Calculations on an O atom (bonded to 1 Ga and 2 Zn; 3.01 Å from the defect) at an O vacancy holding one H (charge -1; as H on metal; the missing O was bonded to 2 Ga and 1 Zn; nearest metals Ga at 1.8 Å, Ga at 1.9 Å, Zn at 2.4 Å, Zn at 3.1 Å and Zn at 3.3 Å) in amorphous InGaZnO4 with a low mass density of 5.24 g cm⁻³ with r²SCAN (remark: such values missed their lab check; a learned potential made the glass; metals trap two of the electrons, and in HSE06 such forms are almost never as stable as charge +1) yield a C_Q(¹⁷O) of 2.75 MHz and an EFG asymmetry parameter η of 0.65.